r2SCAN run on La₂MnCuN (P4/mmm) finished: nearest-neighbour Mn–N distance = 1.89 Å, nearest-neighbour La–N distance = 2.62 Å, nearest-neighbour La–Cu distance = 3.23 Å
r2SCAN run on SrAu₅ (F4̄3m) finished: strontium 4d density of states at the Fermi energy per eV per strontium atom = 0.23, gold 5d density of states at the Fermi energy per eV per gold atom = 0.062
r2SCAN run on Y₂HfCo₉ (R3̄m) finished: maximum ρλ over the transport axes = 16.4 ×10⁻¹⁶ Ω m², degree of transport spin polarisation = 56 %
r2SCAN run on Ag₆Si₂O₇ (P2₁) finished: electron DOS effective mass = 0.59 m0, effective conduction band density of states (300 K) = 1.1e+19 cm⁻³, CB1–CB2 separation = 0.40 eV, effective mass of a hole (m*_h) = 4.1 m0, density-of-states mass m_d* for holes = 3.1 m0, VB effective density of states at 300 K = 1.4e+20 cm⁻³
r2SCAN run on Zr₂FeIr₉ (P4/mmm) finished: electric field gradient V_zz at Zr = -0.55 ×10²¹ V/m², asymmetry parameter η of the Zr EFG tensor = 0.00, absolute value of eQV_zz/h at the zirconium nucleus = 2.32 MHz, highest zero-field quadrupole resonance frequency of the Zr nuclei = 0.696 MHz, electric field gradient V_zz at Fe = -0.56 ×10²¹ V/m², asymmetry parameter η of the Fe EFG tensor = 0.00
r2SCAN run on C14 Laves phase ThMn2 (P63/mmc) finished: L* (CIELAB colour) = 83, colour parameter a* = 0.00, b* (CIELAB color) = 1, C*_ab = 1
r2SCAN run on Y₂Zr₄Ga₃C₃ (C2/c) finished: nearest-neighbour Zr–C distance = 2.28 Å, nearest-neighbour Y–C distance = 2.52 Å, nearest-neighbour Zr–Ga distance = 2.92 Å
r2SCAN run on MgInCrS₄ (Imma) finished: modulus of rigidity = 32.3 GPa, modulus of elasticity = 85.1 GPa, Poisson's ratio = 0.32, calculated density = 3.67 g/cc, bulk modulus of elasticity = 78.4 GPa, A^U = 0.83